Calculated properties

Calculations on uranium arsenide (UAs) (P6₃/mmc, #194) with PBE yield a magnetic moment per atom of 1.35 μ_B/atom. Calculations on CaPt₄Be₄ (P4₂/n, #86) with r2SCAN yield a magnetic moment per atom of 0.00 μ_B/atom. With r2SCAN+rVV10, we obtain for FeRu4Si3 (I41/amd) a magnetic moment per atom of 0.52 μ_B/atom. Calculations on Rb₄Cr₂I₇Br₂ (Cmm2, #35) with r2SCAN+U (remark: the magnetic order is undecided) yield a magnetic moment per atom of 0.00 μ_B/atom. With r2SCAN, we obtain for LiScSn (P6₃/mmc, #194) a magnetic moment per atom of 0.04 μ_B/atom. With r2SCAN, we obtain for InCr₃S₆ (R3̄, #148) a magnetic moment per atom of 0.00 μ_B/atom. With PBE, we obtain for L12 Zr₃Al a magnetic moment per atom of 0.00 μ_B/atom. With HSEsol, we obtain for BaMgPoTe (I2₁2₁2₁, #24) a magnetic moment per atom of 0.00 μ_B/atom. With HSE06, we obtain for calcite calcium carbonate a magnetic moment per atom of 0.00 μ_B/atom. With r2SCAN, we obtain for MgSnP₂ (P4₁2₁2, #92) a magnetic moment per atom of 0.00 μ_B/atom. Calculations on Mg₂Zr₇Pt (P4/mmm, #123) with r2SCAN (remark: the magnetic order is undecided) yield a magnetic moment per atom of 0.15 μ_B/atom. Calculations on ScAlF₆ (Fm3̄m, #225) with r2SCAN yield a magnetic moment per atom of 0.00 μ_B/atom.